Computed values

Mo2TaVC4 (space group R-3m) by PBEsol → elastic modulus C33 547.2 GPa, elastic modulus C44 241.1 GPa, Poisson's ratio (Hill) 0.260, polycrystalline longitudinal sound velocity 7.879 km s⁻¹, transverse wave speed c_T in a polycrystalline solid 4.490 km s⁻¹, elastic Debye temperature θ_D 689.3 K
SrMgS2O8 (space group R-3) by PBEsol → elastic modulus C33 77.57 GPa, elastic modulus C44 40.43 GPa, Poisson's ratio (Hill) 0.241, polycrystalline longitudinal sound velocity 5.541 km s⁻¹, transverse wave speed c_T in a polycrystalline solid 3.237 km s⁻¹, elastic Debye temperature θ_D 470.7 K
Cs3AuC4N4 (space group R3c) by HSE06 → elastic modulus C33 21.71 GPa, elastic modulus C44 4.07 GPa, Poisson's ratio (Hill) 0.356, polycrystalline longitudinal sound velocity 2.059 km s⁻¹, transverse wave speed c_T in a polycrystalline solid 0.973 km s⁻¹, elastic Debye temperature θ_D 109.2 K
anti-Ruddlesden–Popper Ca4As2O by PBEsol → elastic modulus C33 117.2 GPa, elastic modulus C44 38.53 GPa, Poisson's ratio (Hill) 0.213, polycrystalline longitudinal sound velocity 5.866 km s⁻¹, transverse wave speed c_T in a polycrystalline solid 3.543 km s⁻¹, elastic Debye temperature θ_D 415.1 K
YRu2Ga2B (space group P4/mmm) by PBEsol → elastic modulus C33 287.3 GPa, elastic modulus C44 65.28 GPa, ħω_p (directional average) 3.305 eV, free-carrier plasma energy in the ab plane 3.248 eV, c-axis Drude plasma frequency 3.416 eV, orientation-averaged ρλ product 21.97 10⁻¹⁶ Ω m²
HfTiC2 (space group P4/mmm) by PBEsol → elastic modulus C33 552.5 GPa, elastic modulus C44 168.9 GPa, Poisson's ratio (Hill) 0.206, polycrystalline longitudinal sound velocity 7.351 km s⁻¹, transverse wave speed c_T in a polycrystalline solid 4.475 km s⁻¹, elastic Debye temperature θ_D 658.5 K
CaZnO2 (space group I41/amd) by PBEsol → elastic modulus C33 314.1 GPa, elastic modulus C44 56.19 GPa, Poisson's ratio (Hill) 0.297, polycrystalline longitudinal sound velocity 6.661 km s⁻¹, transverse wave speed c_T in a polycrystalline solid 3.576 km s⁻¹, elastic Debye temperature θ_D 523.0 K
ScTi2N3 (space group P-3m1) by HSE06 → elastic modulus C33 536.7 GPa, elastic modulus C44 201.2 GPa, Poisson's ratio (Hill) 0.219, polycrystalline longitudinal sound velocity 10.18 km s⁻¹, transverse wave speed c_T in a polycrystalline solid 6.104 km s⁻¹, elastic Debye temperature θ_D 937.1 K
ordered Zr0.75Hf0.25Zn (space group P4/mmm) by PBEsol → elastic modulus C33 154.9 GPa, elastic modulus C44 80.49 GPa, Poisson's ratio (Hill) 0.313, polycrystalline longitudinal sound velocity 4.756 km s⁻¹, transverse wave speed c_T in a polycrystalline solid 2.480 km s⁻¹, elastic Debye temperature θ_D 317.0 K
Cs2Rb2BeAs2 (space group R-3m) by BEEF-vdW → elastic modulus C33 26.44 GPa, elastic modulus C44 3.14 GPa, frequency of the highest optical mode at Γ in the computed cell 738.8 cm-1, Poisson's ratio (Hill) 0.320, polycrystalline longitudinal sound velocity 2.422 km s⁻¹, transverse wave speed c_T in a polycrystalline solid 1.246 km s⁻¹
Y3Co2Ga (space group P4/mmm) by r2SCAN → elastic modulus C33 133.1 GPa, elastic modulus C44 47.75 GPa, maximum local spin moment 1.488 μ_B, Poisson's ratio (Hill) 0.233, polycrystalline longitudinal sound velocity 4.699 km s⁻¹, transverse wave speed c_T in a polycrystalline solid 2.772 km s⁻¹
BaNi3Cu2 (space group P6/mmm) by HSE06 → elastic modulus C33 187.5 GPa, elastic modulus C44 46.11 GPa, Poisson's ratio (Hill) 0.301, polycrystalline longitudinal sound velocity 4.392 km s⁻¹, transverse wave speed c_T in a polycrystalline solid 2.343 km s⁻¹, elastic Debye temperature θ_D 312.2 K
Co2AlGa2 (space group P-3m1) by PBEsol → elastic modulus C33 344.0 GPa, elastic modulus C44 63.81 GPa, ħω_p (directional average) 4.783 eV, free-carrier plasma energy in the ab plane 4.888 eV, c-axis Drude plasma frequency 4.565 eV, orientation-averaged ρλ product 8.322 10⁻¹⁶ Ω m²
SrIrRhB2 (space group I-4m2) by HSE12s → elastic modulus C33 133.5 GPa, elastic modulus C44 35.63 GPa, Poisson's ratio (Hill) 0.216, polycrystalline longitudinal sound velocity 5.005 km s⁻¹, transverse wave speed c_T in a polycrystalline solid 3.014 km s⁻¹, elastic Debye temperature θ_D 393.2 K
ZrPdGe (space group P63mc) by PBEsol → elastic modulus C33 201.8 GPa, elastic modulus C44 74.92 GPa, ħω_p (directional average) 2.351 eV, free-carrier plasma energy in the ab plane 2.531 eV, c-axis Drude plasma frequency 1.941 eV, orientation-averaged ρλ product 36.36 10⁻¹⁶ Ω m²
Sr2BiTaO6 (space group R-3) by PBEsol → elastic modulus C33 180.9 GPa, elastic modulus C44 29.07 GPa, frequency of the highest optical mode at Γ in the computed cell 753.1 cm-1, Poisson's ratio (Hill) 0.364, polycrystalline longitudinal sound velocity 4.947 km s⁻¹, transverse wave speed c_T in a polycrystalline solid 2.290 km s⁻¹